Calculated properties

At the DFT (r2SCAN) level, SrSnN (space group P4/nmm, #129) shows a mean imaginary dielectric constant ε₂ due to interband transitions at wavelengths of 800 to 2500 nm of 4.8.
According to DFT (r2SCAN), Ti2TlC (space group P63/mmc, #194) has a mean imaginary dielectric constant ε₂ due to interband transitions at wavelengths of 800 to 2500 nm of 29.